Calculated properties

formula, space group, case, method, remark, result, expt.
rhombohedral Sc3AlO6, R-3, -, Slack's formula on r²SCAN's elastic constants, -, lattice thermal conductivity at room temperature from the Slack model 11.0 W/mK, -
K3SnO3(NH2), P-1, -, r2SCAN meta-GGA, -, hole polaron level depth (ε_pol − E_VBM) 2.58 eV; E_ST (hole) 0.951 eV, -
Ru2Be2Ga, I4/mmm, -, r2SCAN meta-GGA, -, E_form -0.22 eV atom⁻¹, -
monoclinic AgPdO2(1 0 -1) surface, P2/m, -, r2SCAN meta-GGA, may be polar, surface energy σ 0.78 J m-2, -
scheelite-type NaYMo2O8, I-4, -, r2SCAN meta-GGA, -, E_form -2.62 eV atom⁻¹, -
Ca2Bi, I4/mmm, -, "r²SCAN+rVV10, for its lowest face", -, surface energy γ 0.58 J m-2; ionisation potential (IP) of the facet 2.80 eV, -
tetragonal MgIr4B4(1 3 0) surface, P4_2/n, -, r2SCAN meta-GGA, -, surface energy σ 1.54 J m-2, -
hexagonal SiP2O7, P6_3/m, -, r2SCAN meta-GGA, -, calculated density 2.89 g/cc; E_hull (compound itself excluded from the hull) 6 meV per atom; cohesion energy 5.63 eV atom⁻¹, "SiP2O7 (AIII, monoclinic, P21/c): density 3.046 g/cm³ (single crystal, X-ray density, X-ray diffraction)"
orthorhombic Sc3Se2S, Immm, -, r2SCAN meta-GGA, -, calculated density 4.60 g/cc; E_hull (compound itself excluded from the hull) 47 meV per atom; cohesion energy 5.26 eV atom⁻¹; D(E_F) 0.50 per eV per atom, -
monoclinic Ba7Mo4O19, C2/m, -, "the study of doping limits (r²SCAN, against HSE06's band edges)", -, n-type dopability limit below the conduction-band minimum (CBM) -0.23 eV, -
hexagonal TaBeB(10-13) surface, P6_3/mmc, -, r2SCAN meta-GGA, -, work function Φ 4.37 eV, -
tetragonal HfTiAl6, P4/mmm, -, r2SCAN meta-GGA, -, "spin polarization of the current (negative for minority spin) 0.00 %; ω_p,min over all directions 4.02 eV; max. eigenvalue of the ω_p tensor 4.66 eV; resistivity–MFP product 15.6 10⁻¹⁶ Ω m²; ρ × λ (best axis) 14.4 10⁻¹⁶ Ω m²; ρλ along the worst axis 18.6 10⁻¹⁶ Ω m²", -
cubic MgSc2O4, Fd-3m, -, r2SCAN meta-GGA, -, net spin moment 0.00 μB/atom, -
triclinic CoSn15Te16, P1, -, HSE06 hybrid DFT, -, computed VBM–CBM gap 0.00 eV, -
C38-type MnAlGe, -, -, r2SCAN meta-GGA, -, crystal elongation from the Wulff construction 1.092; Wulff shape flatness 1; fraction of the Wulff shape covered by the predominant {hkl} family 50 %; average surface energy γ_avg of the Wulff particle 1.26 J m-2; formation energy of a 5-nanometer particle -0.047 eV atom⁻¹; ECS sphericity 0.94, -
orthorhombic Fe3Ni6Ga, Cmmm, -, r2SCAN meta-GGA, -, γ (most stable face and termination) 1.50 J m-2; electron work function for the energetically most favorable surface orientation and termination 4.74 eV, -
MgRh3In3, R-3m, -, r²SCAN+rVV10, -, shear modulus 57 GPa; Young modulus 151 GPa, -
Cs2HfO3, Cmc21, -, r2SCAN meta-GGA, -, calculated density 5.28 g/cc; E_hull (compound itself excluded from the hull) 80 meV per atom; cohesion energy 5.32 eV atom⁻¹, -
YNi4Pt, Cmmm, (041) surface, r2SCAN meta-GGA, -, work function Φ 4.02 eV, -
Rb2InGe4As7, Cm, (20-1) surface, r2SCAN meta-GGA, perhaps lowered by a distortion, surface energy σ 0.33 J m-2, -
cubic NiP2, Pa-3, -, r2SCAN meta-GGA, -, incompressibility 157 GPa, -
monoclinic Ba7B4S13(0 1 0) surface, C2/c, -, r²SCAN+rVV10, -, surface energy σ 0.37 J m-2, -
triclinic AgCd3InS5, P1, -, r²SCAN+rVV10, -, shear modulus 15 GPa; Young modulus 41 GPa, -
tetragonal AgHg2BSe4, I-4, "V_{Se}^{0}, Se-rich limit", r2SCAN meta-GGA, -, formation energy 0.95 eV, -
tetragonal MgCdSe2, P-4m2, -, r²SCAN+rVV10, -, shear modulus 16 GPa; Young modulus 43 GPa, -
triclinic Be8Cd8Ge16BiP31(0 1 0) surface, P1, -, r2SCAN meta-GGA, may be polar, surface energy σ 0.83 J m-2, -
monoclinic GaAl2As3, Cc, -, HSE06 hybrid DFT, -, computed VBM–CBM gap 2.08 eV, -
rhombohedral NaBa3BiO6, R-3c, -, r2SCAN meta-GGA, -, E_form -2.29 eV atom⁻¹, -
CaCu2SnSe4, I-4, (123) surface, r2SCAN meta-GGA, may be polar, surface energy σ 0.37 J m-2, -
monoclinic RbPbAsO4, P2_1/m, -, r2SCAN meta-GGA, -, net spin moment 0.00 μB/atom, -
monoclinic Ag2Zn2Al(1 1 1) surface, C2/c, -, r2SCAN meta-GGA, -, surface energy σ 0.90 J m-2, -
hexagonal ZrCoGa(11-21) surface, P-62m, -, r2SCAN meta-GGA, "on the ZrCo side of (11−21), next to Co, Ga and Zr", r2SCAN dissociative adsorption energy of H2 (adjacent fragments) -1.29 eV, -